{"formula": "WPt2Ni", "sg": "#119", "xc": "DFT-LDA", "ΔEf [eV atom⁻¹]": -0.23}